Calculated properties

| compound | symmetry | system | method | remark | result |
|---|---|---|---|---|---|
| a-In-Sn-O (In:Sn = 5:1) containing an H_i defect | - | 155-atom sample no. 6, Fermi level at the conduction band minimum, against ½H2 | r2SCAN | a learned potential made the glass; not checked against measurements | formation energy of the most favorable site in the +1 charge state -1.76 eV; energy of formation at the most favourable site (charge -1, only the hydride included at -1) 1.52 eV |
| hydroxylated anatase TiO$_{2}$(001) surface (4.7 terminal OH/nm²) | - | surface O atom (bonded to H and 2 Ti; 1.3 Å below the adsorbate-free surface's top heavy atom) beside intact adsorbed Si(nPr)(OMe)3, coverage 0.78 per nm² | r2SCAN on r2SCAN+rVV10 geometries | the real surface's full reconstruction is left out | Q$_{Bader}$ of O (ground state) -1.26 e; Q$_{Bader}$ of O (final state, incl. core-hole charge) -0.84 e |
| diamond cubic Si | No. 227 | indium-selenium pair ($\mathrm{In_{Si}}$–$\mathrm{Se_{Si}}$), charge 0, spin 1/2, about C3v symmetry, nucleus: Si with 4 Si at 2.36 Å, 3.71 Å from the atom with the most spin, mean of 6 alike | DD-PBE0 on HSE06 geometries | probably depends on the cell's size; the isotropic part lacks core polarization | ²⁹Si isotropic hyperfine coupling constant -16.1 MHz; ²⁹Si anisotropic HFCC A$_{aniso}$ (A∥ = A$_{iso}$ + 2A_aniso) -0.81 MHz |
| Ti at the coincidence interface of Ir(111) with bcc Ta(110) | - | substituting on the most open Ir site, one solute atom per 0.77 nm², matched at 6:5 surface cells, rotated by 19.5°, Ta strained by 0.8% and -1.3% | r2SCAN | not checked against measurements; an idealized interface, with no sites tried inside the Ta | E$_{seg}$ relative to a substitutional site in bulk Ir (negative if bound) 1.28 eV |